Simulation summary

FeS (space group P-6m2), at 3 GPa by MS1 (remark: not the ground state) -> density of states within about 0.2 eV of the Fermi level 0.539 states/eV per atom, mean Fermi velocity 2.768 10⁵ m/s, spin polarisation near the Fermi level -16.98 %, largest spin moment on one atom 3.438 μB [observed: FeS (hexagonal) at ambient pressure: ordered moment = 4 μB (for Fe, neutron diffraction)]
Nb4Al3 (space group I4/mmm), -1.5% biaxial strain in the (001) plane by mTASK -> density of states within about 0.2 eV of the Fermi level 0.756 states/eV per atom
CoCuIn (space group I4mm), at 8 GPa by hybrid DFT (HSE06) -> density of states within about 0.2 eV of the Fermi level 0.256 states/eV per atom, mean Fermi velocity 8.069 10⁵ m/s
Hf₃Pd₂Al₃ (space group P6̄2m), -3% uniaxial strain along [1-100] by LDA (VWN) -> density of states within about 0.2 eV of the Fermi level 0.568 states/eV per atom
PbCdTeSe (space group P4/mmm) by MS-B86bl -> density of states within about 0.2 eV of the Fermi level 0.157 states/eV per atom, mean Fermi velocity 6.314 10⁵ m/s
Pb₂Cr₃As₂O₂ (space group I4̄m2), -3% biaxial strain in the (001) plane, other dimensions held by DFT (r2SCAN) (remark: doubtful: it relaxed to a cell whose proportions differ from the given one's by over 8%) -> density of states within about 0.2 eV of the Fermi level 0.376 states/eV per atom, spin polarisation near the Fermi level 32.89 %, largest spin moment on one atom 3.412 μB, energy relative to the unstrained cell 25.75 meV/atom, mean in-plane stress, positive in tension -8.367 GPa
LaPdAuSn2 (space group P4/nmm), +1.5% uniaxial strain along [110] by optB86b-vdW -> density of states within about 0.2 eV of the Fermi level 0.431 states/eV per atom
FeCoNi₂B₄ (space group Pm), -1.5% uniaxial strain along [100] by DFT (LDA) -> density of states within about 0.2 eV of the Fermi level 0.416 states/eV per atom
CsZn₄Bi₂As (space group P4/mmm) by AM05 -> density of states within about 0.2 eV of the Fermi level 0.274 states/eV per atom
antiperovskite FeCo₃N, +2.4% uniaxial strain along [110] by SCAN -> density of states within about 0.2 eV of the Fermi level 0.593 states/eV per atom, spin polarisation near the Fermi level -74.20 %, largest spin moment on one atom 3.227 μB
Hf₄AlC₂Se (space group P6̄m2), +0.75% biaxial strain in the (0001) plane by optB86b-vdW -> density of states within about 0.2 eV of the Fermi level 0.197 states/eV per atom
hcp Ni by DFT (LDA) -> density of states within about 0.2 eV of the Fermi level 1.935 states/eV per atom, spin polarisation near the Fermi level -82.19 %, largest spin moment on one atom 0.615 μB [observed: Ni (fcc, Fm-3m): ordered moment = 0.6 μB (for Ni, 0 K, neutron diffraction)]
NiPtAl₂ (space group P4/mmm) by DFT (LDA) -> density of states within about 0.2 eV of the Fermi level 0.403 states/eV per atom, mean Fermi velocity 6.763 10⁵ m/s
La₂NiCu (space group P4/mmm) by vdW-DF2 -> density of states within about 0.2 eV of the Fermi level 1.140 states/eV per atom, mean Fermi velocity 3.470 10⁵ m/s
Ni₃Cu₅ (space group P4mm), +2% uniaxial strain along [110] by rSCAN -> density of states within about 0.2 eV of the Fermi level 0.847 states/eV per atom
CaMgCo₂Si₂ (space group P3̄m1) by DFT-PBEsol -> density of states within about 0.2 eV of the Fermi level 0.631 states/eV per atom, spin polarisation near the Fermi level -10.46 %, largest spin moment on one atom 0.246 μB
YReCo₄ (space group F4̄3m) by BEEF-vdW -> density of states within about 0.2 eV of the Fermi level 1.334 states/eV per atom, spin polarisation near the Fermi level -45.68 %, largest spin moment on one atom 1.643 μB
InAl₄N₂P₃ (space group I4̄m2) by DFT (r2SCAN) -> density of states within about 0.2 eV of the Fermi level 0.063 states/eV per atom
TaS2 (space group R-3m) by HSE06+D3(BJ) -> density of states within about 0.2 eV of the Fermi level 0.380 states/eV per atom
PdS2 (space group Pnnm), +3.6% biaxial strain in the (100) plane, other dimensions held by DFT (r2SCAN) -> density of states within about 0.2 eV of the Fermi level 0.552 states/eV per atom, mean in-plane stress, positive in tension 6.575 GPa
RhCo2Ni2Al5 (space group P4/mmm) by r2SCAN+SOC -> density of states within about 0.2 eV of the Fermi level 0.477 states/eV per atom
ZrSnSe₂Te₂ (space group P3̄m1), +3% biaxial strain in the (0001) plane, other dimensions held by r2SCAN+D3(BJ) -> density of states within about 0.2 eV of the Fermi level 0.188 states/eV per atom, energy relative to the unstrained cell 16.86 meV/atom, mean in-plane stress, positive in tension 2.964 GPa
Nb₃Au (space group P4/nmm), on the lattice of Nb3Cu by MGGAC -> density of states within about 0.2 eV of the Fermi level 0.774 states/eV per atom
Pt₂Si₃ (space group P6₃/mmc) by AM05 -> density of states within about 0.2 eV of the Fermi level 0.293 states/eV per atom
Mn₄Co₅ (space group I4/mmm) by optPBE-vdW -> density of states within about 0.2 eV of the Fermi level 0.981 states/eV per atom, spin polarisation near the Fermi level 17.73 %, largest spin moment on one atom 3.006 μB
Ti₂WRu₃Si₃ (space group Amm2), on the lattice of Zr2WRu3Si3 by DFT (LDA) -> density of states within about 0.2 eV of the Fermi level 0.723 states/eV per atom
Sc₅Co₄Pd (space group P4/mmm), -1% biaxial strain in the (001) plane by N12 -> density of states within about 0.2 eV of the Fermi level 0.492 states/eV per atom, mean in-plane stress, positive in tension -2.113 GPa
Ca₅Au₄Ga (space group P4/mmm) by hybrid DFT (HSE06) (remark: doubtful) -> density of states within about 0.2 eV of the Fermi level 0.464 states/eV per atom
Ta₂Ru₂Al (space group P4/mbm) by DFT-PBEsol -> density of states within about 0.2 eV of the Fermi level 0.710 states/eV per atom
CoAu₂Sn₄ (space group C2/m) by BEEF-vdW -> density of states within about 0.2 eV of the Fermi level 0.474 states/eV per atom
Ta₇Mo (space group R3̄m), +3.6% uniaxial strain along [1-100] by LAK -> density of states within about 0.2 eV of the Fermi level 1.106 states/eV per atom
V3Al (space group Cmcm) by SOGGA -> density of states within about 0.2 eV of the Fermi level 0.750 states/eV per atom, energy relative to the P63/mmc structure -99.16 meV/atom